Calculated properties

compound; symmetry; theory; remark; relative energy vs. the C2/c polymorph [meV atom⁻¹]
rhombohedral elemental selenium; No. 148; r²SCAN+D3(BJ); -; -47.25
orthorhombic Mg2N3Ta; No. 36; r²SCAN+SOC; doubtful: it includes the strain energy of another functional's geometry; 51.26